First-principles data

transition-state theory on r2SCAN+rVV10 (no better than guessing on published processes) gives the initial uptake of tetrakis(tert-butoxo)hafnium after the inhibitor 3-hexyne (100 Pa; a layer with a one-molecule gap in each cell wherever it stays) on bare Cu(111) versus amorphous HfO2 with 6.7 OH per nm² (precursor at 10 Pa) (remark: this method missed its lab check on sticking probabilities; first steps on ideal surfaces, not a film's selectivity; one patch of a glass that a learned potential made; this approach missed its lab check on selectivity; uptake on Cu(111) is rough) a log10 of the uptake selectivity for Cu(111) over HfO2 (ratio of rates) at 250 °C of -15.2 and a log10 of the uptake selectivity for Cu(111) over HfO2 (ratio of rates) at 350 °C of -14.2.